{"compound": "Mo substituting for Al at the Σ9 (221)[1-10] symmetric tilt grain boundary in CsCl-type NiAl", "system": "1.35 solute atoms per nm²", "method": "DFT-r2SCAN", "remark": "not checked against measurements; a lower structure may exist", "segregation energy from the same sort of site in bulk NiAl (negative if bound) at the most stable site [eV]": -0.92}